{"compound": "Ag₅Pd₅Sn₂", "space_group": "No. 47", "system": "1/1 superlattice", "method": "rMS-RPBEl", "reflectance (589 nm) [%]": 66.79, "k (589 nm)": 3.795, "real part of the complex refractive index at 193 nm": 1.314, "k (193 nm)": 1.617}
{"compound": "BaSr₂TeSe₂", "space_group": "No. 9", "method": "MACE-MPA-0+D3(BJ) (machine-learned potential)", "cell volume per atom [Å³/atom]": 34.2}